Compound; Symmetry; Case; Functional; Remark; Free-to-bound emission peak (radiative hole capture, initial q = 0) [eV]
MgZnSe2; P-4m2, No. 115; Sc_{Mg} center, ordered alloy; r2SCAN+rVV10 with HSE06 band edges + a polaron self-interaction correction; "such peaks were too low in GaN; this method missed its lab check on levels"; 2.17